Computed values

| Formula | Functional | Remark | Hole barrier [eV] |
|---|---|---|---|
| amorphous B0.8Ba0.2O1.02N0.25 on 4H-SiC | r²SCAN with hybrid band edges | a learned potential made the glass | 1.68 |
| monolayer Bi2Se3/Os(0001) interface | r²SCAN+rVV10 with HSE06 band edges | the sheet didn't stay whole; this method failed a lab check: a barrier's change between two contacts, against spectra | 1.24 |
| Ti3Sc on amorphous Al2O3 | r²SCAN with HSE06 band edges | a learned potential made the glass; doubtful | 4.78 |
| amorphous HfTiO4/4H-SiC gate stack | r²SCAN with hybrid band edges | a learned potential made the glass | 2.00 |
| AlMg on amorphous HfO2 | r²SCAN with HSE06 band edges | a learned potential made the glass; doubtful | 4.44 |
| Hf3Sb on amorphous SiO2 | r²SCAN with HSE06 band edges | a learned potential made the glass; doubtful | 5.21 |
| amorphous Si0.8Zn0.2O1.8/4H-SiC gate stack | r²SCAN with hybrid band edges | a learned potential made the glass | 3.02 |
| Cu3Ir on amorphous ZrO2 | r²SCAN with HSE06 band edges | a learned potential made the glass; doubtful | 3.81 |
| Sc3Ir on amorphous HfO2 | r²SCAN with HSE06 band edges | a learned potential made the glass; doubtful | 4.49 |
| CaIn on amorphous Al2O3 | r²SCAN with HSE06 band edges | a learned potential made the glass; doubtful | 5.03 |
| amorphous Nb0.6Dy0.4O2.1/4H-SiC gate stack | r²SCAN with hybrid band edges | a learned potential made the glass; 4f levels left out | 2.36 |
| Re on amorphous Al2O3 | r²SCAN with HSE06 band edges | a learned potential made the glass; doubtful | 4.01 |
| PtSc on amorphous SiO2 | r²SCAN with HSE06 band edges | a learned potential made the glass; doubtful | 5.59 |
| GaMn on amorphous ZrO2 | r²SCAN with HSE06 band edges | a learned potential made the glass; doubtful | 3.89 |
| MoPb on amorphous SiO2 | r²SCAN with HSE06 band edges | a learned potential made the glass; doubtful | 5.19 |
| Ag3Sn on amorphous ZrO2 | r²SCAN with HSE06 band edges | a learned potential made the glass; doubtful | 3.73 |